Computed values

Compound  Symmetry  Theory  Result  experiment
CaCl₂·2H₂O  Pbcn, No. 60  r²SCAN+rVV10 shifted to the HSE06 gap  a-axis refractive index at 589 nm 1.60; refractive index along the b axis at 589 nm 1.61; RI at 589 nm (along c) 1.61  -
As1 Bi1 Cs4 Rb2  P6̄m2, No. 187  r²SCAN shifted to the HSE06 gap with spin–orbit coupling  n_o(589 nm) 1.96; RI at 589 nm (along c) 2.29  -
CuC₄ONH₇Cl  C2/m, No. 12  r²SCAN+rVV10 shifted to the HSE06 gap  index of refraction at 589 nm for light polarized 10° from the c-axis 1.67; refractive index along the b axis at 589 nm 1.67; refractive index at 589 nm nearly parallel to a* 1.91  -
Bi3 Cl4 Eu1 O4  Pmm2, No. 25  r²SCAN+rVV10 shifted to the HSE06 gap  a-axis refractive index at 589 nm 2.59; refractive index along the b axis at 589 nm 2.49; RI at 589 nm (along c) 2.30  -
Pb5S2I6  C2/m  r²SCAN+rVV10 shifted to the HSE06 gap  index of refraction at 589 nm for light polarized 17° from the c-axis 2.85; RI at 589 nm (vibration direction 25° from a) 2.90; refractive index along the b axis at 589 nm 3.00  -
C₉H₆Br₂Cl₂N₄O₂  P1̄, No. 2  r²SCAN+rVV10 shifted to the HSE06 gap  index of refraction at 589 nm for light polarized 43° from the c-axis 1.37; index of refraction at 589 nm for light polarized 47° from the c-axis 2.06; RI at 589 nm (vibration direction 37° from a) 2.36  -
Bi1 F1 S1  P6₃/mmc, No. 194  r²SCAN shifted to the HSE06 gap  n_o(589 nm) 3.00; RI at 589 nm (along c) 3.58  -
C₃₅H₃₈O₅  P1, No. 1  r²SCAN+rVV10 shifted to the HSE06 gap  index of refraction at 589 nm for light polarized 42° from the c-axis 1.70; a-axis refractive index at 589 nm 1.75; n(589 nm) at 46° from the b axis 1.85  -
Dy2 Nd1 Rb3 S6  C2/m, No. 12  r²SCAN+rVV10 shifted to the HSE06 gap  refractive index at 589 nm normal to the ab plane 2.18; refractive index along the b axis at 589 nm 2.29; a-axis refractive index at 589 nm 2.29  -
ordered W₀.₅Mo₀.₅Te₂  Cmm2, No. 35  r²SCAN+rVV10 shifted to the HSE06 gap  a-axis refractive index at 589 nm 4.95; refractive index along the b axis at 589 nm 3.85; RI at 589 nm (along c) 4.82  -
Cs1 Lu1 Mn1 Se3  Cmcm, No. 63  r²SCAN+rVV10 shifted to the HSE06 gap  a-axis refractive index at 589 nm 2.47; refractive index along the b axis at 589 nm 2.27; RI at 589 nm (along c) 2.51  -
Ba1 Ce2 Co1 S5  I4/mcm, No. 140  r²SCAN shifted to the HSE06 gap  n_o(589 nm) 2.67; RI at 589 nm (along c) 2.93  -
Ag1 As1 F7  Pnma, No. 62  r²SCAN shifted to the HSE06 gap  a-axis refractive index at 589 nm 2.24; refractive index along the b axis at 589 nm 1.48; RI at 589 nm (along c) 1.50  -
C₁₄H₁₂CoN₄O₂  C2/c, No. 15  r²SCAN+rVV10 shifted to the HSE06 gap  refractive index along the b axis at 589 nm 1.63; RI at 589 nm (vibration direction 44° from a) 1.69; index of refraction at 589 nm for light polarized 38° from the c-axis 1.83  -
Y5AgS8  I-4  r²SCAN shifted to the HSE06 gap  n_o(589 nm) 2.86; RI at 589 nm (along c) 2.84  -
Ag2 Fe1 I4  I4̄2m, No. 121  r²SCAN+U+rVV10 shifted to the HSE06 gap  n_o(589 nm) 2.19; RI at 589 nm (along c) 2.20  -
Cs3 Cu2 F9 Rb1  P3̄m1, No. 164  r²SCAN shifted to the HSE06 gap  n_o(589 nm) 1.71; RI at 589 nm (along c) 1.72  -
PdTeO4  P21/c  r²SCAN shifted to the HSE06 gap  refractive index along the b axis at 589 nm 2.75; index of refraction at 589 nm for light polarized 29° from the c-axis 2.90; RI at 589 nm (vibration direction 50° from a) 4.09  -
Cl5 Mn2 Rb1  Cmcm, No. 63  r²SCAN+U+rVV10 shifted to the HSE06 gap  a-axis refractive index at 589 nm 1.80; refractive index along the b axis at 589 nm 1.79; RI at 589 nm (along c) 1.81  -
Cr1 O6 Pu1 Sr2  P1̄, No. 2  r²SCAN+U shifted to the HSE06 gap  refractive index at 589 nm normal to the ab plane 2.20; RI at 589 nm (vibration direction 16° from a) 2.48; n(589 nm) at 16° from the b axis 2.49  -
Ge2 N2 O1  Cmc2₁, No. 36  r²SCAN shifted to the HSE06 gap  a-axis refractive index at 589 nm 2.03; refractive index along the b axis at 589 nm 1.97; RI at 589 nm (along c) 1.94  Ge2 N2 O1 (phase not stated): refractive index 1.8 (film, GeO2 layer nitrided by long ammonia anneal)
Au1 Cs2 S4 Ta1  Fddd, No. 70  r²SCAN+rVV10 shifted to the HSE06 gap  a-axis refractive index at 589 nm 2.40; refractive index along the b axis at 589 nm 2.23; RI at 589 nm (along c) 2.20  -
Ca1 O12 P3 V2  C2, No. 5  r²SCAN+U shifted to the HSE06 gap  RI at 589 nm (vibration direction 16° from a) 1.21; refractive index along the b axis at 589 nm 1.41; index of refraction at 589 nm for light polarized 51° from the c-axis 1.82  -
Na3 Pb2 Se6 U1  C2/m, No. 12  r²SCAN+rVV10 shifted to the HSE06 gap  refractive index at 589 nm normal to the ab plane 2.81; refractive index along the b axis at 589 nm 3.21; a-axis refractive index at 589 nm 3.27  -
Li3Sm2TmSe6  C2/m  r²SCAN shifted to the HSE06 gap  refractive index at 589 nm normal to the ab plane 2.56; a-axis refractive index at 589 nm 2.71; refractive index along the b axis at 589 nm 2.71  -
As5 Co5 Ta4  I4̄, No. 82  r²SCAN shifted to the HSE06 gap  n_o(589 nm) 4.86; RI at 589 nm (along c) 4.94  -
Sr4GaTaO8  Cmmm  r²SCAN shifted to the HSE06 gap  a-axis refractive index at 589 nm 1.96; refractive index along the b axis at 589 nm 1.96; RI at 589 nm (along c) 1.95  -
F5 K1 Sn1  C2/c, No. 15  r²SCAN shifted to the HSE06 gap  RI at 589 nm (along c) 1.35; refractive index along the b axis at 589 nm 1.37; refractive index at 589 nm normal to the bc plane 1.37  -
AuIrSe4  P2/m  r²SCAN shifted to the HSE06 gap  refractive index at 589 nm nearly parallel to a* 3.83; index of refraction at 589 nm for light polarized 5° from the c-axis 4.95; refractive index along the b axis at 589 nm 5.28  -
F6 Hf1 Pd1  P3̄1c, No. 163  r²SCAN shifted to the HSE06 gap  n_o(589 nm) 1.58; RI at 589 nm (along c) 1.61  -
Ba1 Ir1 O5 Sr2  Immm, No. 71  r²SCAN shifted to the HSE06 gap  a-axis refractive index at 589 nm 0.20; refractive index along the b axis at 589 nm 2.07; RI at 589 nm (along c) 2.15  -
Br1 H1 Hg2 O2  Cmmm, No. 65  r²SCAN shifted to the HSE06 gap  a-axis refractive index at 589 nm 2.24; refractive index along the b axis at 589 nm 2.20; RI at 589 nm (along c) 2.00  -